rev-vdW-DF2 predicts that the dissociation step *CHC(CH)O → *CHCO + *CH on the (10-15) facet of Ru (remark: this method missed its lab check) has an activation energy (E_a) relative to the adsorbed reactant state of 0.91 eV. r2SCAN+rVV10//rev-vdW-DF2 predicts that the elementary step *SiH3Cl → *SiH2Cl + *H on the Ni/Si-terminated (010) facet of NiSi in the cell setting with b < a < c (remark: the same calculation in rev-vdW-DF2 missed its lab check) has an activation energy (E_a) relative to the adsorbed reactant state of 0.16 eV and an E_TS − E(gas-phase reactant) of -0.98 eV. optB88-vdW//rev-vdW-DF2 gives the reaction MoCl5* → MoCl4* + Cl* on Mo(110) precovered with 8.0 Cl per nm² (1.12 nm² cell) (remark: the same calculation in rev-vdW-DF2 missed its lab check on clean surfaces' barriers; the layer rearranges into a higher form than its reference, and a lower one may exist; an adsorbed state may be short-lived; the barrier may be too high, as the path starts above the reactants' lowest state; the barrier may be too low, as DFT didn't follow the whole path) an activation energy (E_a) relative to the adsorbed reactant state of 0.61 eV and a reverse reaction barrier with respect to separately adsorbed products of 0.75 eV. RPBE//rev-vdW-DF2 gives the reaction SiH3Cl* → SiH2Cl* + H* on Mo/Si-terminated tetragonal MoSi2(110) (remark: it probably has a faster way to split) an activation energy (E_a) relative to the adsorbed reactant state of 0.11 eV and an E_TS − E(gas-phase reactant) of -0.59 eV. optB88-vdW//rev-vdW-DF2 gives the dissociation of adsorbed Mo(NH)I2 into adsorbed Mo(NH)I and I on Mo/N-terminated β-Mo2N(001) (remark: the same calculation in rev-vdW-DF2 missed its lab check; the program warned about an electronic state) an activation energy (E_a) relative to the adsorbed reactant state of 0.06 eV. RPBE//rev-vdW-DF2 predicts that the reaction CH3CH(CH2)NCHCHNCH(CH3)CH3* → CH3CH(CH3)NCHCHNC(CH2)CH3* + H* on Ni-terminated δ-Ni2Si(100) (axes b < a < c) has an activation energy (E_a) relative to the adsorbed reactant state of 1.08 eV. RPBE//rev-vdW-DF2 predicts that the reaction HCN* → CH* + N* on N/Ti-terminated TiN(100) has an activation energy (E_a) relative to the adsorbed reactant state of 2.82 eV and an E_TS − E(gas-phase reactant) of 2.75 eV. r2SCAN+rVV10//rev-vdW-DF2 predicts that the reaction CH3NH* → CH3N* + H* on Si-terminated Mo3Si(110) (remark: the same calculation in rev-vdW-DF2 missed its lab check) has an activation energy (E_a) relative to the adsorbed reactant state of 1.46 eV. optB88-vdW//rev-vdW-DF2 gives CH3C(CH2)CH2(a) → CH3C(CH)CH2(a) + H(a) on RhAl(110)-Al/Rh (remark: the same calculation in rev-vdW-DF2 missed its lab check) an activation energy (E_a) relative to the adsorbed reactant state of 0.93 eV. r2SCAN+rVV10//rev-vdW-DF2 gives the reaction AlH3(N(CH3)3)* → AlH2(N(CH3)3)* + H* on Al/Ni-terminated NiAl(110) precovered with 22.4 Ni per nm² (in-plane cell area 0.94 nm²) (remark: the same calculation in rev-vdW-DF2 missed its lab check on clean surfaces' barriers; a bond is so stretched that an adsorbate may be little more than its pieces; may include the slab's own magnetism; an adsorbed state may be short-lived; it may split as it lands) an activation energy (E_a) relative to the adsorbed reactant state of 0.03 eV. RPBE//rev-vdW-DF2 gives the elementary step Rh(C2H5)Cl2* + * → Rh(C2H4)Cl2* + H* on Rh(111) an activation energy (E_a) relative to the adsorbed reactant state of 0.79 eV. rev-vdW-DF2 gives the reaction Si(CH3)(OCH(CH2N(CH3)2)(CH3))* → SiOCH(CH2N(CH3)2)(CH3)* + CH3* on Ni(111) (remark: this method missed its lab check) an activation energy (E_a) relative to the adsorbed reactant state of 1.00 eV. optB88-vdW//rev-vdW-DF2 gives the reaction N2H4* → 2 NH2* on Ir(111) precovered with 1.9 (MeCp) per nm² (1.61 nm² cell) (remark: the same calculation in rev-vdW-DF2 missed its lab check on clean surfaces' barriers) an activation energy (E_a) relative to the adsorbed reactant state of 0.32 eV and a reverse reaction barrier with respect to separately adsorbed products of 1.34 eV. RPBE//rev-vdW-DF2 predicts that dissociation of adsorbed AlH(CH3)Cl into AlH(CH3)* and Cl* on Al-terminated Al3Ti(110) has an activation energy (E_a) relative to the adsorbed reactant state of 0.20 eV and an E_TS − E(gas-phase reactant) of -0.93 eV. RPBE//rev-vdW-DF2 predicts that the reaction tmeda* → CH3N(CH2)CH2CH2N(CH3)CH3* + H* on Si-terminated CoSi2(111) (tmeda: tetramethylethylenediamine) has an activation energy (E_a) relative to the adsorbed reactant state of 1.37 eV and an E_TS − E(gas-phase reactant) of 1.42 eV. rev-vdW-DF2 predicts that the reaction Ru(CH3C(O)CC(CH3)O)(acac)2* → Ru(acac)2* + CH3C(O)CC(CH3)O* on Al-terminated RuAl(100) (acac: acetylacetonate) (remark: this method missed its lab check; close to its periodic image, so may depend on the cell's size) has an activation energy (E_a) relative to the adsorbed reactant state of 0.92 eV.